First-principles data

[DFT (PBEsol)] MgCuAs [P4/nmm], (001) surface, 12.5 Å film: surface energy = 0.7 J m-2
[DFT (PBE)] Ag2 O3 [Fdd2], (010) face, 6.5 Å thin film: surface energy = 1.0 J m-2